Simulation summary

glassy InGaZnO4, Ga atom (bonded to 4 O; 3.77 Å from the defect) at an O vacancy (charge +2; the missing O was bonded to 1 In and 2 Zn; nearest metals In at 2.2 Å, Zn at 2.4 Å, Zn at 2.5 Å, Ga at 2.7 Å and Ga at 2.8 Å)
functional: HSE06 on r2SCAN geometries
remark: such values missed their lab check; a learned potential made the glass
C_Q (e²qQ/h) of ⁷¹Ga: -10.6 MHz

amorphous In-Ga-Zn oxide (In:Ga:Zn = 3:1:1), Ga atom (bonded to 5 O; 3.62 Å from the defect) at an O vacancy (charge +2; the missing O was bonded to 3 In; nearest metals In at 2.6 Å, In at 2.6 Å, In at 2.7 Å, In at 3.1 Å and In at 3.5 Å)
functional: HSE06 on r2SCAN geometries
remark: such values missed their lab check; a learned potential made the glass
C_Q (e²qQ/h) of ⁷¹Ga: -6.1 MHz

glassy Ga2O3, Ga atom (bonded to 4 O; 2.83 Å from the defect) at an O vacancy (charge +2; the missing O was bonded to 3 Ga; nearest metals Ga at 2.6 Å, Ga at 2.8 Å, Ga at 2.8 Å, Ga at 3.0 Å and Ga at 3.2 Å)
functional: r²SCAN
remark: such values missed their lab check; a learned potential made the glass
C_Q (e²qQ/h) of ⁷¹Ga: -17.7 MHz
quadrupolar asymmetry: 0.21